[HSE03] BaCuAgO2 (C2/c) (remark: doubtful: it includes the strain energy of another functional's geometry): energy of mixing from BaAg2O2 and BaCu2O2 in the I41/amd structure = -8.590 meV/atom